When C14H8Se2 [P21/c, #14] (+2% biaxial strain in the (100) plane) is calculated with HSE06+D3(BJ), the electron effective mass is 2.07 m_e.
When AgCuZnSiSe4 [I-4, #82] is calculated with DFT-PBEsol (remark: doubtful: the gap is so narrow that the bands may be inverted), the electron effective mass is 0.06 m_e.
We ran DFT (LDA) on powellite (calcium molybdate) and found that its electron effective mass is 2.48 m_e.
We ran rVV10 on C6H12N2PdS4 [P-1, #2] (-3% biaxial strain in the (100) plane, other dimensions held) (remark: doubtful) and found that its electron effective mass is 6.30 m_e.
When SrCaBi4O8 [Cm, #8] is calculated with rev-vdW-DF2, the electron effective mass is 0.47 m_e.
When C18H12N4 [P-1, #2] (at 2 GPa) is calculated with HSE06+D3, the electron effective mass is 0.93 m_e.
We ran DFT (r2SCAN) on copper(I) dicyanamide (CuC2N3) [Cmcm, #63] (+3.6% shear strain between [001] and [100]) and found that its electron effective mass is 0.37 m_e.
When paraelectric barium aluminate (+2.4% uniaxial strain along [0001], other dimensions held) is calculated with hybrid DFT (HSE06), the electron effective mass is 0.44 m_e.
We ran TASK on BaGe7P12 [R-3] and found that its electron effective mass is 0.76 m_e.
When Rb2CaSe2O8 [R-3m, #166] (-2.25% biaxial strain in the (0001) plane, other dimensions held) is calculated with DFT-PBEsol, the electron effective mass is 0.50 m_e.
We ran rev-vdW-DF2 on CoRh3As4P4 [P1, #1] (remark: doubtful) and found that its electron effective mass is 1.08 m_e.
We ran DFT (r2SCAN) on BaScLiTe3 [P21/m, #11] and found that its electron effective mass is 0.53 m_e.
When orthorhombic potassium niobate (at 10 GPa) is calculated with TASK, the electron effective mass is 0.46 m_e.
We ran rVV10 on C12H12N2Te2 [P-1] (at 4 GPa) and found that its electron effective mass is 0.62 m_e.
When Hf2ZrTiO8 [Pmm2, #25] is calculated with DFT (r2SCAN), the electron effective mass is 1.41 m_e.
We ran rev-vdW-DF2 on Bi2OTe2 [P4/nmm] (at 2 GPa) and found that its electron effective mass is 0.19 m_e.